DFT results

- Ta₄Nb₃V [P4/mmm]: PBEsol ΔE_f 0.02 eV/atom
- Zn5S4Se [Imm2]: r2SCAN+rVV10 (remark: doubtful: it includes the strain energy of another functional's geometry) ΔE_f -0.98 eV/atom
- SrYAl₄ [F-43m]: HSE06 ΔE_f -0.39 eV/atom
- HfRhPtAu [Pmmm]: MS-B86bl ΔE_f -0.90 eV/atom
- Be2Sn2BiSb3 [C2]: rev-vdW-DF2 (remark: doubtful: it includes the strain energy of another functional's geometry) ΔE_f 0.07 eV/atom
- CaC₂N₂Se₂ [C2/c]: optB88-vdW (remark: doubtful: it includes the strain energy of another functional's geometry) ΔE_f -0.39 eV/atom
- YCr₂Ga₂C [P4/mmm]: rSCAN (remark: doubtful: it includes the strain energy of another functional's geometry) ΔE_f -0.40 eV/atom
- Cs₃Cd₂Cl₇ [I4/mmm]: vdW-DF-C09 ΔE_f -2.05 eV/atom
- Pt₄CuAgGa₂ [Cmmm]: vdW-DF3-opt2 ΔE_f -0.37 eV/atom
- CaFeOS [Cmc2₁]: r2SCAN ΔE_f -1.91 eV/atom
- ordered Zn₀.₇₅Hg₀.₂₅S₀.₇₅Se₀.₂₅ [Pm]: vdW-DF3-opt2 ΔE_f -0.64 eV/atom
- Zr₃NiCu₂Al₃ [P-62m]: LDA ΔE_f -0.56 eV/atom